Simulation summary

Calculations on the band of the O-H stretch of hydrogen-bonded OH bonded to Si (one mode per cell) at the reacting site after the step O-H* + O-Si(nPr)Cl2* → (O)2Si(nPr)Cl* + HCl (earlier: Si(nPr)Cl3 binds at O-H and loses Cl as HCl) on a-SiO₂ terminated by OH at an areal density of 4.1 nm⁻² (1.5 nm² cell) with r2SCAN+rVV10 (remark: such values missed their lab check in r2SCAN+rVV10; one small patch, and a learned potential made the glass; the product may have lower forms; rough for a hydrogen-bonded group) yield an anharmonic wavenumber (Morse estimate) of 3440 cm-1.